DFT results

Crystal & Symmetry & Theory & Result \\
\hline
AuPt₅Y₆ & Cmmm & r2SCAN & average volume of yttrium atoms by Bader partitioning 14.5 Å³; average volume of platinum atoms by Bader partitioning 28.4 Å³; average volume of gold atoms by Bader partitioning 27.6 Å³ \\
ordered Hf₀.₇₅Zr₀.₂₅Nb₂ & R3m & r2SCAN & average volume of hafnium atoms by Bader partitioning 17.7 Å³; average volume of zirconium atoms by Bader partitioning 17.0 Å³; average volume of niobium atoms by Bader partitioning 21.1 Å³ \\
Co₂Ti₃ & P4/mmm & r2SCAN & average volume of titanium atoms by Bader partitioning 12.0 Å³; average volume of cobalt atoms by Bader partitioning 17.1 Å³ \\
AlPd₆La & P4/mmm & r2SCAN & average volume of lanthanum atoms by Bader partitioning 18.0 Å³; average volume of palladium atoms by Bader partitioning 17.8 Å³; average volume of aluminum atoms by Bader partitioning 7.7 Å³ \\
C₆H₁₇Cl₃GeO₂P₂ & P1̄ & r²SCAN+rVV10 & average volume of germanium atoms by Bader partitioning 21.3 Å³; average volume of hydrogen atoms by Bader partitioning 6.0 Å³; average volume of carbon atoms by Bader partitioning 12.3 Å³; average volume of phosphorus atoms by Bader partitioning 5.0 Å³; average volume of oxygen atoms by Bader partitioning 18.6 Å³; average volume of chlorine atoms by Bader partitioning 34.1 Å³ \\
CoMgBaF₆ & C2/c & r²SCAN+U & average volume of barium atoms by Bader partitioning 26.0 Å³; average volume of magnesium atoms by Bader partitioning 4.5 Å³; average volume of cobalt atoms by Bader partitioning 9.3 Å³; average volume of fluorine atoms by Bader partitioning 16.0 Å³ \\
Tl₃YP₂O₈ & P3̄m1 & r2SCAN & average volume of thallium atoms by Bader partitioning 27.6 Å³; average volume of yttrium atoms by Bader partitioning 12.3 Å³; average volume of phosphorus atoms by Bader partitioning 2.7 Å³; average volume of oxygen atoms by Bader partitioning 15.7 Å³ \\
Pd2Pt3Sb2 & C2/m & r2SCAN & average volume of palladium atoms by Bader partitioning 16.2 Å³; average volume of platinum atoms by Bader partitioning 19.7 Å³; average volume of antimony atoms by Bader partitioning 17.0 Å³ \\
Ir₃Ti₂Zr₃ & P6₃/mcm & r2SCAN & average volume of zirconium atoms by Bader partitioning 15.5 Å³; average volume of titanium atoms by Bader partitioning 9.9 Å³; average volume of iridium atoms by Bader partitioning 25.4 Å³ \\
PuCuAgO₅ & C2/c & r²SCAN+U & average volume of silver atoms by Bader partitioning 21.3 Å³; average volume of copper atoms by Bader partitioning 11.4 Å³; average volume of plutonium atoms by Bader partitioning 13.1 Å³; average volume of oxygen atoms by Bader partitioning 13.8 Å³ \\
Pd₃Rh₂Fe₄ & P3̄m1 & r2SCAN & average volume of iron atoms by Bader partitioning 10.6 Å³; average volume of rhodium atoms by Bader partitioning 16.9 Å³; average volume of palladium atoms by Bader partitioning 16.2 Å³ \\
In₁₁Ba & I4₁/amd & r2SCAN & average volume of barium atoms by Bader partitioning 31.5 Å³; average volume of indium atoms by Bader partitioning 28.3 Å³ \\
Sr5CaBi4 & C2/m & r²SCAN+rVV10 & average volume of strontium atoms by Bader partitioning 23.7 Å³; average volume of calcium atoms by Bader partitioning 18.6 Å³; average volume of bismuth atoms by Bader partitioning 64.9 Å³ \\
RbPO₂F₂ (rubidium difluorophosphate) & Pnma & r2SCAN & average volume of rubidium atoms by Bader partitioning 26.3 Å³; average volume of phosphorus atoms by Bader partitioning 3.0 Å³; average volume of oxygen atoms by Bader partitioning 19.3 Å³; average volume of fluorine atoms by Bader partitioning 16.3 Å³ \\
CuSr₂LiAs₂ & P6̄m2 & r2SCAN & average volume of lithium atoms by Bader partitioning 3.7 Å³; average volume of strontium atoms by Bader partitioning 19.6 Å³; average volume of copper atoms by Bader partitioning 18.6 Å³; average volume of arsenic atoms by Bader partitioning 37.9 Å³ \\
Cs3ZnSn4 & Pmmn & r2SCAN & average volume of cesium atoms by Bader partitioning 44.3 Å³; average volume of zinc atoms by Bader partitioning 24.5 Å³; average volume of tin atoms by Bader partitioning 46.4 Å³ \\
LaCe2Rh2Pd2Si4 & Immm & r2SCAN & average volume of lanthanum atoms by Bader partitioning 21.2 Å³; average volume of cerium atoms by Bader partitioning 20.1 Å³; average volume of rhodium atoms by Bader partitioning 19.3 Å³; average volume of palladium atoms by Bader partitioning 22.8 Å³; average volume of silicon atoms by Bader partitioning 17.3 Å³ \\
BaSc₂Se₄O₁₂ & P1̄ & r2SCAN & average volume of barium atoms by Bader partitioning 25.8 Å³; average volume of scandium atoms by Bader partitioning 8.4 Å³; average volume of selenium atoms by Bader partitioning 16.2 Å³; average volume of oxygen atoms by Bader partitioning 16.1 Å³ \\
Mg2VBr6 & C2/m & r²SCAN+U+rVV10 & average volume of magnesium atoms by Bader partitioning 5.8 Å³; average volume of vanadium atoms by Bader partitioning 12.2 Å³; average volume of bromine atoms by Bader partitioning 35.3 Å³ \\
Cr₄MnCdS₈ & F4̄3m & r2SCAN & average volume of cadmium atoms by Bader partitioning 19.4 Å³; average volume of manganese atoms by Bader partitioning 14.3 Å³; average volume of chromium atoms by Bader partitioning 9.8 Å³; average volume of sulfur atoms by Bader partitioning 23.9 Å³ \\
K2Fe(PO4)2 & P-3 & r²SCAN+U & average volume of potassium atoms by Bader partitioning 19.8 Å³; average volume of iron atoms by Bader partitioning 7.2 Å³; average volume of phosphorus atoms by Bader partitioning 2.8 Å³; average volume of oxygen atoms by Bader partitioning 15.9 Å³ \\
Rh₂Ca₃Ge₂ & Pbcm & r2SCAN & average volume of calcium atoms by Bader partitioning 14.4 Å³; average volume of rhodium atoms by Bader partitioning 26.2 Å³; average volume of germanium atoms by Bader partitioning 27.3 Å³ \\
Ti₂CrSe₄ & C2/m & r2SCAN & average volume of chromium atoms by Bader partitioning 11.7 Å³; average volume of titanium atoms by Bader partitioning 10.5 Å³; average volume of selenium atoms by Bader partitioning 27.4 Å³ \\
BiSnSe & P3m1 & r²SCAN+rVV10 & average volume of bismuth atoms by Bader partitioning 33.4 Å³; average volume of tin atoms by Bader partitioning 25.5 Å³; average volume of selenium atoms by Bader partitioning 31.6 Å³ \\